Simulation summary

We ran GGA-PBE on LiBeP in P4/nmm and found that its bulk modulus B0 is 63 GPa.
When tetragonal RbPd2Ge2 in #139 is calculated with r²SCAN, the bulk modulus B0 is 30 GPa.
When RbTl3Br4 in Pm-3m (no spin) is calculated with r2SCAN+rVV10, the bulk modulus B0 is 20 GPa.
We ran r²SCAN on EuMg2As2 in P-3m1 and found that its bulk modulus B0 is 53 GPa.